Computed values

| Crystal | Case | Functional | Remark | Increase in potential energy at t = 548.7 fs [eV] |
|---|---|---|---|---|
| Si(100)-(2×1):Cl with one Cl per dimer Si atom | one impact of a neutral 35 eV Ar atom, incident along the normal, on a line that passes 1.91 Å from Si 1.2 Å below the top and 0.14 Å from Si 2.5 Å below the top, slab at 0 K, depths below the host's highest atom, negative above it | r²SCAN molecular dynamics | one trajectory, not a mean | 14.03 |